DFT results

Compound & Space group & Case & Method & Remark & Result \\
\hline
6H-SiC & P63mc & +3% uniaxial strain along [0001] & non-SCC DFTB (tight binding) & - & energy relative to the unstrained structure 10.23 meV atom⁻¹; stress along the uniaxial loading direction (positive for tension) 6.057 GPa \\
Pb4SeSTe2 & P4/mmm, tetragonal & +3% shear strain between [001] and [110] & GFN1-xTB (tight binding) & - & energy relative to the unstrained structure 1.168 meV atom⁻¹; stress in shear 0.451 GPa \\
RbLaS2 & R-3m, rhombohedral & +1.6% uniaxial strain along [0001] & MACE-MPA-0+D3(BJ) (machine-learned potential) & - & energy relative to the unstrained structure 1.249 meV atom⁻¹; stress along the uniaxial loading direction (positive for tension) 0.837 GPa \\
Ta2MoCo9 & R-3m, rhombohedral & +1.6% uniaxial strain along [0001], other dimensions held & DFT-PBEsol & doubtful & energy relative to the unstrained structure 4.508 meV atom⁻¹ \\
Ga5AlN6 & Cm & -3.6% biaxial strain in the (001) plane & GFN1-xTB (tight binding) & - & energy relative to the unstrained structure 19.13 meV atom⁻¹; half-trace of the in-plane stress tensor (compression negative) -6.862 GPa \\
α-LiAlO2 & R-3m & +2.4% uniaxial strain along [1-100] & rigid-ion Morse (force field) & - & energy relative to the unstrained structure 4.734 meV atom⁻¹; stress along the uniaxial loading direction (positive for tension) 7.820 GPa \\
In10SbP3As6 & P1 & +4.5% shear strain between [001] and [100] & DFT-PBEsol & - & energy relative to the unstrained structure 5.605 meV atom⁻¹; stress in shear 1.502 GPa \\
Ti3C2Si & P63/mmc & -0.8% biaxial strain in the (0001) plane & CHGNet 0.3.0 (machine-learned potential) & - & energy relative to the unstrained structure 0.975 meV atom⁻¹; half-trace of the in-plane stress tensor (compression negative) -1.696 GPa \\
Zn4GeSiO8 & I-4, tetragonal & +0.75% uniaxial strain along [001] & rigid-ion Morse (force field) & - & energy relative to the unstrained structure 0.129 meV atom⁻¹; stress along the uniaxial loading direction (positive for tension) 0.476 GPa \\
ordered Sn0.5Si0.5O2 & P2, monoclinic & -2.4% biaxial strain in the (100) plane & rigid-ion Morse (force field) & - & energy relative to the unstrained structure 2.629 meV atom⁻¹; half-trace of the in-plane stress tensor (compression negative) -1.156 GPa \\
Co3Pt2Cu3 & P4mm, tetragonal & +1.8% shear strain between [001] and [110] & MACE-MPA-0 (machine-learned potential) & - & energy relative to the unstrained structure 1.308 meV atom⁻¹; stress in shear 1.832 GPa \\
ordered Mg0.375Zn0.625O & Pm, monoclinic & -2% uniaxial strain along [001] & rigid-ion Morse (force field) & - & energy relative to the unstrained structure 1.507 meV atom⁻¹; stress along the uniaxial loading direction (positive for tension) -1.998 GPa \\
HfTi2V2N5 & R-3m, rhombohedral & +0.8% uniaxial strain along [0001] & GFN1-xTB (tight binding) & doubtful: it relaxed to a cell whose proportions differ from the given one's by over 8% & energy relative to the unstrained structure 0.824 meV atom⁻¹; stress along the uniaxial loading direction (positive for tension) 2.360 GPa \\
Pb2SbVO6 & Amm2, orthorhombic & +2.25% biaxial strain in the (100) plane, other dimensions held & DFT-PBE & - & energy relative to the unstrained structure 3.193 meV atom⁻¹; half-trace of the in-plane stress tensor (compression negative) 1.155 GPa \\
Al7InN4P4 & Cm, monoclinic & +3% biaxial strain in the (010) plane & PET-MAD-S 1.6 (machine-learned potential) & - & energy relative to the unstrained structure 21.15 meV atom⁻¹; half-trace of the in-plane stress tensor (compression negative) 7.150 GPa \\
B11 TiAg & - & +1.5% biaxial strain in the (001) plane & PET-OMAD-S (machine-learned potential) & - & energy relative to the unstrained structure 2.690 meV atom⁻¹; half-trace of the in-plane stress tensor (compression negative) 1.527 GPa \\